First-principles data

1. Mg6SSe4Te [C2/m]: GGA-PBEsol one-third of the trace of the high-frequency dielectric tensor 6.853, direction-averaged n(0) 2.618
2. Ag3AsS4 [Pmn2_1], (100)-oriented surface, thickness t = 7.7 Å: DFT-LDA (remark: doubtful: it includes the strain energy of another functional's geometry) E_surf 0.4 J/m²
3. Ba2MnPt3Sn4 [P-4m2], neutral vacant Sn site (Va_{Sn}) (site 1 of 3), 30-site supercell, all Δμ = 0 relative to the elemental phases: r²SCAN E_form 2.0 eV
4. Ag2Cu2In [R-3m], (10-11)-oriented surface, thickness t = 7.5 Å: r²SCAN (remark: doubtful) density of states N(E) averaged over approximately EF ± 0.2 eV 0.333 states/eV per atom
5. AlBiTe3 [P2_1/m], (110)-oriented surface, thickness t = 11.1 Å: r2SCAN+D3(BJ)-ATM E_surf 0.3 J/m²
6. B2Ca3Pt6Si [C2/m], neutral vacant Ca site (Va_{Ca}) (20-fold site), 36-site supercell: r²SCAN average outward movement of the atoms coordinating the defect site -0.033 Å, largest host-atom relaxation distance 0.372 Å
7. NpAsS [P4/nmm]: GGA-PBEsol density of states N(E) averaged over approximately EF ± 0.2 eV 1.800 states/eV per atom, spin polarisation in the vicinity of the Fermi level 85.13 %, maximum spin magnetic moment on a single atom 3.265 μB
8. CaMnNiP2 [I-4m2], (100) surface, 3.8 Å film: PBEsol+SOC magnetization M 0.6 μ_B/atom
9. Au4Ba3Mg4 [Immm], neutral interstitial B (B_{i}), 33-site supercell, all Δμ = 0 relative to the elemental phases: r²SCAN E_form 1.8 eV
10. Co3Si [Pmmn], (100) surface, 4.0 Å film: r²SCAN magnetization M 1.3 μ_B/atom
11. CaCuSn [P-62m], (10-10)-oriented surface, thickness t = 19.1 Å: HSE density of states N(E) averaged over approximately EF ± 0.2 eV 0.383 states/eV per atom
12. K2Cd2STe2 [C2/m]: r²SCAN avg. distance from Te to its 3 NNs 2.894 Å